hexagonal hafnium diboride
functional: DFT (LDA)
bulk modulus: 283 GPa
measured: bulk modulus = 222 GPa

orthorhombic MoWCr2Ni2 [Imm2], 1 + 1 superlattice
functional: PET-OMat-S (machine-learned potential)
bulk modulus: 242 GPa

tetragonal ordered Mg0.5Zn0.5O [P4/mmm], 3 + 3 superlattice
functional: PET-OMat-S (machine-learned potential)
bulk modulus: 156 GPa

Pd2AuSn [Fm-3m]
functional: PET-MAD-S 1.6 (machine-learned potential)
bulk modulus: 125 GPa

HfTaCr4 [F-43m]
functional: DFT-PBEsol
bulk modulus: 234 GPa

trigonal Rb2Pb2AsBi [P3m1]
functional: PET-MAD-S 1.6 (machine-learned potential)
bulk modulus: 21 GPa

rhombohedral ordered Sr0.5Ca0.5O [R-3m], 2 + 2 superlattice
functional: rigid-ion Morse (force field)
bulk modulus: 95 GPa

tetragonal Y4Zn2MgAl [P4/mmm], 1 + 1 superlattice
functional: PET-OMAD-S (machine-learned potential)
bulk modulus: 54 GPa

FrZnAs [P-6m2]
functional: vdW-DF-cx
bulk modulus: 33 GPa

orthorhombic Ti2Cu5Ni5 [Pmma], 2 + 2 superlattice
functional: EAM (force field)
bulk modulus: 116 GPa

tetragonal Co2PtAl3 [P4/mmm]
functional: SevenNet-0 (machine-learned potential)
remark: doubtful: it relaxed to a cell whose proportions differ from the given one's by over 8%
bulk modulus: 179 GPa

Co3Pt [P4/mmm]
functional: MACE-MPA-0 (machine-learned potential)
bulk modulus: 220 GPa

cubic HfAuIn [F-43m]
functional: DFT (r2SCAN)
bulk modulus: 127 GPa

hexagonal BiSeI (bismuth selenoiodide) [P6_3mc]
functional: rev-vdW-DF2
bulk modulus: 22 GPa

Zn2SnGeAs4 [I-4], 1 + 1 superlattice
functional: PET-OMAD-S (machine-learned potential)
remark: doubtful: a label or description may not fit the structure that was computed
bulk modulus: 61 GPa

orthorhombic YLuGe2 [Pbcm], 2 + 2 superlattice
functional: DFT-PBEsol
bulk modulus: 89 GPa